Computed values

Compound	System	Method	Remark	Result
reaction TiCpCl3* → TiCl3* + (Cp)* on Al-terminated Al3Ti(110) precovered with 7.1 CH3 per nm²	A = 1.4 nm²	RPBE//rev-vdW-DF2	the layer has a lower arrangement that the search missed; the program warned about an electronic state; the layer rearranges into a lower form than its reference; the search may have missed a lower arrangement of the layer; the layer is metastable; only an estimate, as no saddle converged	energy of the transition state relative to the gas-phase reactant 5.31 eV
reaction Ir(CH2CHCHCH2)(Cp)* → Ir(CH2CHCHCH2)* + (Cp)* on Ir(111) precovered with 5.6 NH per nm²	A = 1.61 nm²	RPBE//rev-vdW-DF2	the layer has a lower arrangement that the search missed; counts from the reactant's rearranged layer; the top may be too high, as its layer is in a higher form than the reactant's; the search may have missed a lower arrangement of the layer; DFT didn't follow the whole path	energy of the transition state relative to the gas-phase reactant 3.24 eV
elementary step SiH$_{3}$CH$_{3}$* → SiH$_{2}$CH$_{3}$* + H* on the Si termination of TaSi$_{2}$(10$\bar{1}$2) at 15.7 nm⁻² F precoverage	A = 1.53 nm²	rev-vdW-DF2	this method missed its lab check on clean surfaces' barriers; the layer has a lower arrangement that the search missed; the surface itself rearranges; counts from the reactant's rearranged layer; the search may have missed a lower arrangement of the layer; may include a further rebuilding of the surface; any barrier to entering the layer is left out	energy of the transition state relative to the gas-phase reactant 0.20 eV
reaction Rh(acac)(cod)* → Rh(CH3C(O)CHC(CH2)O)(cod)* + H* on Rh(211) precovered with 5.6 Al per nm²	1.78 nm² cell, acac: acetylacetonate, cod: 1,5-cyclooctadiene	rev-vdW-DF2	this method missed its lab check on clean surfaces' barriers	energy of the transition state relative to the gas-phase reactant -2.68 eV
reaction Co(tmeda)Cl2* → Co(CH3N(CH3)CH2CHN(CH3)CH3)Cl2* + H* on Si-terminated CoSi2(111) precovered with 6.1 Co per nm²	1.49 nm² cell, tmeda: tetramethylethylenediamine	RPBE//rev-vdW-DF2	the barrier may be too high, as the path starts above the reactants' lowest state	energy of the transition state relative to the gas-phase reactant 1.20 eV
the reaction Ru(Me-amd)2(CO)2* → Ru(CH3NC(CH3)NCH2)(Me-amd)(CO)2* + H* on Ru(0001) precovered with 5.0 CH3 per nm²	1.59 nm² cell, Me-amd: N,N'-dimethylacetamidinate	RPBE//rev-vdW-DF2	any barrier to entering the layer is left out	energy of the transition state relative to the gas-phase reactant 2.24 eV
reaction Ni(acac)2* → Ni(acac)* + acac* on Ni/Si-terminated NiSi(111) precovered with 3.9 CH3 per nm²	1.54 nm² cell, acac: acetylacetonate	optB88-vdW//rev-vdW-DF2	the same calculation in rev-vdW-DF2 missed its lab check on clean surfaces' barriers; the path may rise further; a lower path may have been missed; any barrier to entering the layer is left out; only an estimate, as no saddle converged; DFT didn't follow the whole path	energy of the transition state relative to the gas-phase reactant -1.26 eV
reaction RuCl2(CO)3* → RuCl2(CO)2* + CO* on Ru/Si-terminated CsCl-type RuSi(110) precovered with 5.1 Cl per nm²	A = 0.97 nm²	optB88-vdW//rev-vdW-DF2	the same calculation in rev-vdW-DF2 missed its lab check on clean surfaces' barriers; the saddle has no imaginary mode on a rigid slab; the layer rearranges into a higher form than its reference, and a lower one may exist	energy of the transition state relative to the gas-phase reactant -1.55 eV; energy of the transition state less that on the clean surface, both relative to the gas 1.10 eV
reaction Cu(hfac)2* → Cu(hfac)* + hfac* on Al-terminated θ-CuAl2(001) precovered with 10.9 H per nm²	1.83 nm² cell, hfac: hexafluoroacetylacetonate	rev-vdW-DF2	this method missed its lab check on clean surfaces' barriers; the saddle has no imaginary mode on a rigid slab; the surface itself rearranges; the layer rearranges into a higher form than its reference, and a lower one may exist	energy of the transition state relative to the gas-phase reactant -4.73 eV; energy of the transition state less that on the clean surface, both relative to the gas 1.08 eV
the reaction HCOOH* → COOH* + H* on Mo(321) precovered with 3.0 (CH3)3CN per nm²	1.67 nm² cell	optB88-vdW//rev-vdW-DF2	the same calculation in rev-vdW-DF2 missed its lab check on clean surfaces' barriers; the layer has a lower arrangement that the search missed; counts from the reactant's rearranged layer; the search may have missed a lower arrangement of the layer; any barrier to entering the layer is left out	energy of the transition state relative to the gas-phase reactant -1.20 eV
dissociation of SiH$_{2}$I$_{2}$* into SiH$_{2}$I* and I* on the Si-terminated NiSi$_{2}$(111) surface precovered with 15.6 Si atoms/nm²	A = 1.15 nm²	RPBE//rev-vdW-DF2	-	energy of the transition state relative to the gas-phase reactant 0.85 eV; energy of the transition state less that on the clean surface, both relative to the gas 0.18 eV
dissociation of adsorbed WO$_{2}$Cl$_{2}$ into adsorbed WO$_{2}$Cl and Cl on O-covered, Si-terminated tetragonal WSi$_{2}$(112) (12.9 O nm⁻²)	A = 1.24 nm²	r2SCAN+rVV10//rev-vdW-DF2	the same calculation in rev-vdW-DF2 missed its lab check on clean surfaces' barriers; the surface itself rearranges; may include a further rebuilding of the surface; any barrier to entering the layer is left out	energy of the transition state relative to the gas-phase reactant -0.21 eV
the reaction Ru(EtCp)2* → Ru(EtCp)* + (EtCp)* on Al-terminated RuAl(100) precovered with 13.6 H per nm²	1.61 nm² cell	RPBE//rev-vdW-DF2	any barrier to entering the layer is left out; DFT didn't follow the whole path	energy of the transition state relative to the gas-phase reactant 1.58 eV
reaction AlH3(N(CH3)3)* → AlH2(N(CH3)3)* + H* on Al/Ir-terminated IrAl(110) precovered with 6.8 Cl per nm²	A = 1.02 nm²	RPBE//rev-vdW-DF2	the saddle has no imaginary mode on a rigid slab; any barrier to entering the layer is left out	energy of the transition state relative to the gas-phase reactant -1.80 eV
surface reaction SiH$_{2}$I$_{2}$* → SiH$_{2}$I* + I* over MnP-structured RhSi(011), Si-terminated, axes b < a < c, with a preadsorbed F density of 10.1 per nm²	A = 1.58 nm²	rev-vdW-DF2	this method missed its lab check on clean surfaces' barriers; the layer has a lower arrangement that the search missed; the barrier may be too high, as the path starts above the reactants' lowest state; the surface itself rearranges; counts from the reactant's rearranged layer; the top may be too high, as its layer is in a higher form than the reactant's; may include a further rebuilding of the surface	energy of the transition state relative to the gas-phase reactant 1.77 eV
reaction SiCl4* → SiCl3* + Cl* on Si-terminated IrSi(011) (axes b < a < c) precovered with 3.8 PF3 per nm²	A = 1.57 nm²	RPBE//rev-vdW-DF2	-	energy of the transition state relative to the gas-phase reactant 2.73 eV; energy of the transition state less that on the clean surface, both relative to the gas 1.35 eV
reaction MeCpH* → (MeCp)* + H* on Si-terminated HfSi(210) (axes b < c < a)	MeCpH: 1-methylcyclopentadiene	RPBE//rev-vdW-DF2	the saddle is mainly another motion than the bond's breaking	energy of the transition state relative to the gas-phase reactant 0.52 eV
the reaction AlI3* → AlI2* + I* on Al-terminated γ-TiAl(110) precovered with 3.7 CH3CH(CH3)O per nm²	1.37 nm² cell	rev-vdW-DF2	this method missed its lab check on clean surfaces' barriers; the saddle has no imaginary mode on a rigid slab; the layer rearranges into a higher form than its reference, and a lower one may exist; the search may have missed a lower arrangement of the layer; the barrier may be too low, as DFT didn't follow the whole path; any barrier to entering the layer is left out; an earlier saddle may be higher	energy of the transition state relative to the gas-phase reactant -0.54 eV
reaction Ti(N(CH3)2)2Cl2* → Ti(N(CH3)2)2Cl* + Cl* on Si-terminated C54-TiSi2(111) precovered with 5.1 I per nm²	A = 1.36 nm²	RPBE//rev-vdW-DF2	the barrier may be too high, as the path starts above the reactants' lowest state; the layer rearranges into a higher form than its reference, and a lower one may exist; any barrier to entering the layer is left out	energy of the transition state relative to the gas-phase reactant 1.53 eV
reaction Co(acac)2* → Co(CH3C(O)CHC(CH2)O)(acac)* + H* on Co/Si-terminated CoSi(100) precovered with 3.8 I per nm²	1.56 nm² cell, acac: acetylacetonate	rev-vdW-DF2	this method missed its lab check on clean surfaces' barriers; the barrier may be too high, as the path starts above the reactants' lowest state; the search may have missed a lower arrangement of the layer	energy of the transition state relative to the gas-phase reactant -0.72 eV; energy of the transition state less that on the clean surface, both relative to the gas 1.57 eV